| compound | system | functional | remark | result |
|---|---|---|---|---|
| O vacancy in the interface region of SiO2 on relaxed Si0.25Ge0.75(001) | 0.1 Å into the Si0.25Ge0.75 from interface 1, total charge +1, reaction: Si-H-Si → Si-Si + H on a nearby anion | DFT-HSE06 | one path at one site in one model; the products have a lower arrangement; not checked against measurements | backward barrier 1.23 eV; reaction energy ΔEr (EFS − EIS) 0.69 eV |
| unpassivated MgO(100) surface | ligand transfer O* + PF5 → O-PF4* + F*, which hands F to a top Mg atom (originally bonded to 5 O), 1.41 nm^2 surface supercell | RPBE//r2SCAN+rVV10 | not checked against measurements; a higher saddle may lie on the way; a lower path may exist; includes a rearrangement of the surface; the saddle covers only part of the step; the saddle may be that of another motion | barrier height for the reverse reaction 0.30 eV |
| α-cristobalite SiO2(101) with 4.9 single silanols per nm² | reaction B-O-H* + AlMe3 → B-O-AlMe2* + CH4 (next cycle's ligand exchange; following O-H* + BCl3 → O-BCl2* + HCl and then O-BCl2* + H2O → O-BCl(OH)* + HCl and then O-BCl(OH)* + H2O → O-B(OH)2* + HCl; the grafted B is bonded to one O of the surface), 1.63 nm² cell | RPBE//r2SCAN+rVV10 | r2SCAN+rVV10 missed its lab check on barriers; other bonds change too | activation barrier for the reverse reaction, starting from the adsorbed products 1.83 eV |
| (0001) surface of LaF3 | ligand transfer F* + SiF2Cl2 → Cl* + SiF3Cl, which hands Cl to a top La atom (originally bonded to 9 F), 1.33 nm^2 surface supercell | rev-vdW-DF2//r2SCAN+rVV10 | r2SCAN+rVV10 missed its lab check on barriers; a higher saddle may lie on the way; other bonds change too; the saddle covers only part of the step | reverse activation barrier relative to the adsorbed products 0.75 eV |
| silicon (100)-(2×1) with a single fluorine on each dimer atom | etch step F(g) → F (on its neighbour Si), with the surface's Si-Si parted (the first reaction of F• near the C-Si back bond of (*Si)2CF2; once the site has reacted with 1 F2; C in place of the reacting Si atom), 1.18 nm^2 surface supercell | r2SCAN+rVV10 | this method missed its lab check on barriers; a barrierless path may exist; a lower path may exist; another bond may react more easily; its electronic state is in doubt; semilocal DFT tends to lower or remove radicals' barriers; the etchant has already bound at the start; the path was followed in a higher electronic state; the saddle covers only part of the step; the saddle may be that of another motion | barrier height for the reverse reaction 0.61 eV |
| a regular As-As bond near the interface of Al2O3 on As-terminated GaAs(001) | 1.5 Å into the GaAs from interface 2, the lower As-terminated (001) face of GaAs against Al2O3, total charge 0, reaction: As-As + H2O → As-OH + H-As | DFT-HSE06 | one path at one site in one model; may include a change elsewhere in the stack; not checked against measurements | backward barrier 1.54 eV |
| a Ge dangling bond (backed by three Ge) near the interface of Al2O3 on Ge(001) | 0.7 Å into the Ge from interface 1, the upper (001) face of Ge against Al2O3, total charge 0, reaction: Ge-H + H′2 → Ge-H′ + HH′ | DFT-r2SCAN | one path at one site in one model; an end point may not be fully relaxed; more than one step, with one saddle converged; HSE06 and r2SCAN have different tops; not checked against measurements | backward barrier 0.88 eV |
| Si0.5Ge0.5(100)(2×1) with two Cl per dimer (one on each atom) | etch step (*Si)SiCl3 → *SiCl + SiCl2(g) (SiCl2 leaving; once the site has reacted with 2 Cl2), the Si whose bonds of 2.06 Å and 2.46 Å are severed, initially bonded to Cl (2.05, 2.05, 2.06 Å) and Si (2.46 Å), simulation cell of 1.22 nm² | HSE06-D3(BJ)//r2SCAN+rVV10 | r2SCAN+rVV10 missed its lab check on barriers; includes the strain of a crowded layer; may include the relief of strain in an etched pit; one random arrangement of the alloy | Ea,rev (from adsorbed products) 0.12 eV |
| clean AlN(000-1)-2×2 with Al adatoms | reaction NH2N(CH3)2(g) → NH2* + N(CH3)2* (dissociative adsorption; NH2 goes to the N rest atom and N(CH3)2 to the Al adatom) at an adatom and the nearest rest atom (bare Al and bare N), 1.00 nm² cell | HSE06-D3(BJ)//r2SCAN+rVV10 | r2SCAN+rVV10 missed its lab check on barriers; a state may be no true minimum | reverse activation barrier Ea(rev) 2.03 eV |
| (110)-oriented rutile TiO2 whose chlorinated surface holds 2.6 terminal and 2.6 bridging Cl ligands per square nanometre | etch step *TiCl2 + HF(g) → *TiCl2-F + H (on 1 O), where F is shared with Ti (HF splitting its H-F bond), before the step, one Ti at the site has bonded neighbors O at 1.83, 1.84, 1.96, 2.01 Å and Cl at 2.47, 2.50 Å, simulation cell area 1.15 nm² | r2SCAN+rVV10 | not checked against measurements; a higher saddle may lie on the way; includes the strain of a crowded layer; other bonds change too; sensitive to the slab's thickness; the product isn't quite the equation's; the saddle covers only a later part of the step; the saddle covers only part of the step | barrier height for the reverse reaction 1.22 eV |
| β-Si3N4(0001) surface with 6.0 NH2 and 6.0 NH groups per nm² | etch step (*N)2(*NH)Si(NH2) + HF(g) → (*N)(*NH)SiF(NH2) + *NH (HF breaking the Si-N back bond (to *N), with a neighbouring group of the surface as the proton's relay), 1.50 nm^2 surface supercell | rev-vdW-DF2//r2SCAN+rVV10 | r2SCAN+rVV10 missed its lab check on barriers | barrier height for the reverse reaction 1.29 eV |
| germanium (100)-(2×1) with a single chlorine on each dimer atom | etch step (*Ge)2(*GeCl)GeCl + F(g) → (*Ge)2GeClF + *GeCl• (F• breaking the Ge-Ge dimer bond), 1.28 nm^2 surface supercell | r2SCAN+rVV10 | this method missed its lab check on barriers; a barrierless path may exist; a lower path may exist; any barrier to the etchant's arrival is left out; its electronic state is in doubt; semilocal DFT tends to lower or remove radicals' barriers; the saddle covers only a later part of the step; the saddle covers only part of the step | barrier height for the reverse reaction 0.28 eV |